DFT results

Ba-Au-Sn compound Ba2Au2Sn3 in Cmcm, no. 63 by DFT-r2SCAN -> principal EFG component Vzz at the Au site -11.1 ×10²¹ V/m², EFG asymmetry parameter η at the Au site 0.95, magnitude of CQ(Au) 147 MHz, highest pure quadrupole resonance frequency of gold 84.0 MHz
Sc2AuZn16 in R3m by DFT-r2SCAN -> principal EFG component Vzz at the Au site -4.84 ×10²¹ V/m², EFG asymmetry parameter η at the Au site 0.00, magnitude of CQ(Au) 64.1 MHz, highest pure quadrupole resonance frequency of gold 32.0 MHz
CaIr2Al9 in I41/amd by DFT-r2SCAN -> magnitude of CQ(Ir) 247 MHz, highest pure quadrupole resonance frequency of iridium 132 MHz
Pd-Pt-Zn compound PdPtZn3 in Cmcm, no. 63 by DFT-r2SCAN -> principal EFG component Vzz at the Pt site -6.26 ×10²¹ V/m², EFG asymmetry parameter η at the Pt site 0.07
cubic magnesium phosphide, T/K = 600 by DFT-r2SCAN -> lattice thermal conductivity 3.6 W m-1 K-1, κL at 100 nm grain size 2.6 W m-1 K-1, lattice component of thermal diffusivity 1.9 mm²/s
Fe-Ni-Rh compound Fe14NiRh in Cmmm, no. 65 by r2SCAN+SOC -> magnetocrystalline anisotropy constant 0.058 MJ/m³, magnetic anisotropy energy (MAE) 0.0046 meV per magnetic atom, anisotropy field Ba 0.061 T, magnetic hardness parameter 0.11, upper limit of the energy product 114 kJ/m³
sodium copper fluoride NaCu4F8 in C2/m, no. 12 by DFT-HSE06 -> theoretical band gap 0.20 eV
strontium erbium sulfide SrEr2S4 in Pnma, no. 62 by DFT-r2SCAN -> effective mass of the hole polaron 1.7 m₀
Mg-Ir-Ag compound Mg2IrAg in P4/mmm, no. 123 by DFT-r2SCAN -> principal EFG component Vzz at the Ir site 15.8 ×10²¹ V/m², EFG asymmetry parameter η at the Ir site 0.00
palladium gold telluride PdAuTe4 in P2/m, no. 10, 197Au Mössbauer spectrum by r2SCAN+rVV10 -> gold quadrupole splitting Δ 2.27 mm/s, principal EFG component Vzz at the Au site 21.0 ×10²¹ V/m², EFG asymmetry parameter η at the Au site 0.34
C26H20MnN10O4S2 in P-1, no. 2 by r2SCAN+SOC -> magnetocrystalline anisotropy constant 0.0017 MJ/m³, magnetic anisotropy energy (MAE) 0.0072 meV per magnetic atom
Co-Ir-Ga compound CoIr2Ga4 in R-3m, no. 166 by DFT-r2SCAN -> magnitude of CQ(Ir) 40.8 MHz, highest pure quadrupole resonance frequency of iridium 20.4 MHz
K2UO4 (potassium uranate) in I4/mmm, no. 139, Ba_K defect, in the growth environment that most promotes this defect by r2SCAN with HSE06 band edges (remark: further charges may be stable) -> formation energy in the 0 charge state with the Fermi level at the valence band maximum 0.14 eV
Na2C2O4 in P21/c, at 300 K by DFT-r2SCAN -> ω at 50% κph accumulation (100 nm grains) 78 cm⁻¹
SrBr2 (strontium bromide) in Pnma, no. 62, electrons by HSE06+SOC -> maximum PF/τ at 600 K 12 ×10¹⁰ W/(m K² s), maximum PF/τ at 900 K 24 ×10¹⁰ W/(m K² s)
Ca-Ir-Au compound Ca6IrAu in P-31c, no. 163 by DFT-r2SCAN -> principal EFG component Vzz at the Ir site 3.03 ×10²¹ V/m², EFG asymmetry parameter η at the Ir site 0.00